When the (001) surface of Ni in Fm-3m (3.5 Å film) is calculated with PBE, the magnetization M is 0.72 μB/atom.
When TiRuO4 in Cmmm is calculated with PBEsol, the magnetization M is 0.19 μB/atom.
When a thin (110)-oriented layer of TaNi2 (thickness ≈ 11 Å, Fe substituted for the outermost Ni) is calculated with PBE, the magnetization M is 0.44 μB/atom.
We ran PBE on a (010) film of FeNiB2 (about 7 Å thick (on the ordered crystal's own axes), with Mn for the outermost Fe) and found that its magnetization M is 0.43 μB/atom.
We ran LDA+U on MgVF5 in C2/c and found that its magnetization M is 0.29 μB/atom.
When EuAg5 in P6/mmm is calculated with PBE, the magnetization M is 1.19 μB/atom.
When K4Mg3NiF12 in Im-3m is calculated with r²SCAN0, the magnetization M is 0.10 μB/atom.
When the (110) surface of CoPt3Ni2 in P4/mmm (thickness t = 5.7 Å) is calculated with PBEsol (remark: doubtful), the magnetization M is 0.72 μB/atom.
We ran PBE on the (11-20) surface of MnCu in R-3m (thickness t = 9.0 Å) (remark: not the ground state) and found that its magnetization M is 1.82 μB/atom.
We ran LDA on the (001) surface of EuO in Fm-3m (5.1 Å film) and found that its magnetization M is 3.50 μB/atom.
We ran PBEsol on the (001) surface of Fe2As in P4/nmm (thickness t = 17.3 Å) and found that its magnetization M is 1.08 μB/atom.
When the (010) surface of NaCoF4 in Cmmm (10.7 Å film) is calculated with PBEsol (remark: doubtful), the magnetization M is 0.67 μB/atom.
When a (11-20) film of CrB2 (about 7 Å thick) is calculated with LDA, the magnetization M is 0.07 μB/atom.
When a nanosheet of tolbachite (CuCl2) in C2/m (3-layer-thick film) is calculated with PBE+D3(BJ), the magnetization M is 0.33 μB/atom.
When a thin (10-10)-oriented layer of MnPdGe (with a thickness of about 10 Å) is calculated with PBEsol, the magnetization M is 1.18 μB/atom.
When Mn9Ag2IrN3 in P-3m1 is calculated with PBE+rVV10L, the magnetization M is 1.93 μB/atom.
We ran r2SCAN on MnSeO4 in Cmcm and found that its magnetization M is 0.83 μB/atom.
When the (001) surface of rutile MnF2 (thickness t = 5.0 Å) is calculated with PBEsol (remark: not the ground state), the magnetization M is 1.67 μB/atom.
We ran LDA+U on a nanosheet of poitevinite (H2CuSO5) (thickness 1 layer) and found that its magnetization M is 0.11 μB/atom.
When a (110) film of FeRh (about 11 Å thick, with Mg for the outermost Fe) is calculated with PBEsol, the magnetization M is 1.35 μB/atom.
We ran PBE on rocksalt NiO (remark: not the ground state) and found that its magnetization M is 0.76 μB/atom.
We ran PBE on the (110) surface of CoNi2Cu in P4mm (thickness t = 7.1 Å) and found that its magnetization M is 0.73 μB/atom.
When a nanosheet of NiGa2S4 in P-3m1 (2-layer-thick film) is calculated with LDA (VWN)+U (remark: not the ground state), the magnetization M is 0.29 μB/atom.
We ran PW91 on the (010) surface of TiVO4 in Cmmm (13.2 Å film) and found that its magnetization M is 0.17 μB/atom.